Within rev-vdW-DF2 with HSE06 band edges, an interstitial Cl atom (Clᵢ) in rutile GeO₂ (space group P4₂/mnm) (with the pure elements as reservoirs) (remark: a lower state may be missing; not checked against measurements) is found to have a defect formation energy at mid-gap of 7.74 eV and a stable charge state q at midgap E_F of 1 e.
Interstitial Ar in ZrO2 (space group Pca21) (with the pure elements as reservoirs) was studied in DFT-HSE06 (remark: a lower state may be missing; not checked against measurements), where its defect formation energy at mid-gap equals 7.02 eV, its stable charge state q at midgap E_F equals 0.00 e, its ΔE_f(q = +4) with the Fermi energy at the VBM equals 2.24 eV, its ΔE_f(q = 0) with the Fermi energy at the VBM equals 7.02 eV, its ΔE_f(q = -1) with the Fermi energy at the VBM equals 11.72 eV and its ΔE_f(q = -2) with the Fermi energy at the VBM equals 16.58 eV.
Within rev-vdW-DF2 with HSE06 band edges, an interstitial Pd atom (Pdᵢ) in zinc-blende SiC (with the pure elements as reservoirs) (remark: a lower state may be missing; not checked against measurements) is found to have a defect formation energy at mid-gap of 7.53 eV and a stable charge state q at midgap E_F of 0.00 e.
Ga on Ti's site in cubic SrTiO3 (space group Pm-3m) (with the pure elements as reservoirs) was studied in r2SCAN with HSE06 band edges (remark: not checked against measurements), where its defect formation energy at mid-gap equals 5.01 eV and its stable charge state q at midgap E_F equals -1 e.
Within r2SCAN with HSE06 band edges, Fe on Al's site in YAl3N4 (space group Cm) (an ordered alloy, on the 2a site with 4 N neighbours at a mean 1.96 Å, with the pure elements as reservoirs) (remark: not checked against measurements) is found to have a defect formation energy at mid-gap of 2.92 eV and a stable charge state q at midgap E_F of 0.00 e.
An interstitial Si atom (Siᵢ) in trigonal YOF (with the pure elements as reservoirs) was studied in rev-vdW-DF2 with HSE06 band edges (remark: a lower state may be missing; the guest may have taken a host atom's site; an unsure finite-size correction; not checked against measurements), where its defect formation energy at mid-gap equals 4.15 eV and its stable charge state q at midgap E_F equals 4 e.
Interstitial Fe in diamond cubic Si (space group Fd-3m) (with the pure elements as reservoirs) was studied in DFT-HSE06 (remark: a lower state may be missing; a hybrid suits this metal reservoir poorly; not checked against measurements), where its defect formation energy at mid-gap equals 1.46 eV, its stable charge state q at midgap E_F equals 1 e, its ΔE_f(q = +1) with the Fermi energy at the VBM equals 0.89 eV and its ΔE_f(q = 0) with the Fermi energy at the VBM equals 1.59 eV.
Cd on a lattice site (Cd_C) in C (space group Fd3̄m) (with the pure elements as reservoirs) was studied in DFT-HSE06 (remark: not checked against measurements), where its defect formation energy at mid-gap equals 15.88 eV, its stable charge state q at midgap E_F equals -1 e, its ΔE_f(q = +1) with the Fermi energy at the VBM equals 14.40 eV, its ΔE_f(q = 0) with the Fermi energy at the VBM equals 16.02 eV and its ΔE_f(q = -1) with the Fermi energy at the VBM equals 18.53 eV.